DFT results

## C on O's site with added F near the interface of amorphous SiO2 on amorphous InGaZnO4 (model 2), 2.0 Å into the amorphous InGaZnO4 from interface 1
r²SCAN results
remark: one site in one model; includes a wider rearrangement of the stack; not checked against measurements
F binding energy at fixed charge state q = +1 (free-atom reference, positive = bound): 4.12 eV